Calculations on the initial uptake of tricarbonyl(trimethylenemethane)ruthenium after the inhibitor aniline (100 Pa; a full layer wherever it stays) on pair of bare W(110) and, as its reference, amorphous SiO2 with 4.1 OH/nm² (precursor partial pressure 10 Pa) with transition-state theory on r²SCAN+rVV10 (no better than guessing on published processes) (remark: this method missed its lab check on sticking probabilities; first steps on ideal surfaces, not a film's selectivity; one patch of a glass that a learned potential made; the limits are for a further step that takes 1 s or no time; the reference surface relaxed to a lower form; the slab has a lower form; this approach missed its lab check on selectivity; uptake on W(110) may be too high) yield a lower limit of log10 of the uptake rate on W(110) over that on SiO2 (250 °C) of 7.3, a lower limit of log10 of the uptake rate on W(110) over that on SiO2 (350 °C) of 7.0, a upper limit of log10 of the uptake rate on W(110) over that on SiO2 (250 °C) of 8.8 and a upper limit of log10 of the uptake rate on W(110) over that on SiO2 (350 °C) of 10.3.